DFT results

1. Ti2VC (P63/mmc): HSEsol computed energy band gap 0.0 eV
2. Ti3VAl2C2 (P-3m1), P substituting for C (site 3 of 3), 8.33% P: MS-B86bl electronic density of states near the Fermi level (within about 0.4 eV) 0.461 states/eV per atom
3. K2SnHfSe4 (P2/m), In substituting for Sn, 1 in 4: DFT-HSE06 computed largest energy gap near the Fermi level 0.670 eV, computed electronic gap between occupied and empty levels 0.000 eV
4. La₂Sc₂N₂O₃ (Cm): mBEEF (remark: doubtful: it includes the strain energy of another functional's geometry) E_mix (ref. La₄N₂O₃ and Sc₄N₂O₃, both C2/m) 109.4 meV atom⁻¹
5. NbRhNi8Al2 (P4/mmm), Pt substituting for Rh, 1 in 4: SG4 electronic density of states near the Fermi level (within about 0.4 eV) 0.901 states/eV per atom
6. Tc2P3 (C2/m), (100) surface, 5.1 Å film: vdW-DF2 work function φ 5.2 eV
7. BaAg₂Sn₂(100) slab (I4/mmm), 4.8 Å film: r²SCAN+SOC work function φ 3.6 eV
8. TaMo₃Se₈ (Pm), iron atom occupying a molybdenum lattice site (site 3 of 3), 1 in 6: BEEF-vdW (remark: doubtful: it includes the strain energy of another functional's geometry) substitution energy E_sub 1.3 eV
9. VNiGe(110) slab (Pnma), 7.7 Å film: r²SCAN+rVV10 surface energy per unit area 2.5 J/m²
10. ScTaGa (P4/nmm): PBEsol+SOC ΔH_f -0.4 eV/atom
11. La₄InGa₂ (R3̄m), silicon atom occupying an indium lattice site, 1 in 4: N12-SX electronic density of states near the Fermi level (within about 0.4 eV) 0.677 states/eV per atom
12. Ti₂IrAl₃ (P6₃/mmc), ruthenium atom occupying an iridium lattice site, 1 in 6: DFT-r2SCAN electronic density of states near the Fermi level (within about 0.4 eV) 0.624 states/eV per atom, spin polarisation in the vicinity of the Fermi level 15.68 %, total spin moment m_s of the cell 13.54 Bohr magnetons, largest on-site spin moment 1.002 Bohr magnetons
13. OII-hafnia, silver atom occupying a hafnium lattice site, 1 in 8: DFT-r2SCAN total spin moment m_s of the cell 1 Bohr magnetons, largest on-site spin moment 0.270 Bohr magnetons
14. BaAgSi (P63/mmc), (11-20) surface, 4.4 Å film: HISS (remark: doubtful: it includes the strain energy of another functional's geometry) surface energy per unit area 0.7 J/m²
15. TiPt₂Se₃Te₃ (P3m1), bismuth atom occupying a tellurium lattice site (site 3 of 3), 1 in 12: r²SCAN+rVV10 (remark: doubtful: it includes the strain energy of another functional's geometry) substitution energy E_sub 0.3 eV
16. Ta3PbS6 (P63/mcm), neutral Pb-on-S antisite, 40-atom cell, from the pure elements: r²SCAN+SOC (remark: doubtful: it includes the strain energy of another functional's geometry) formation energy E_f 3.5 eV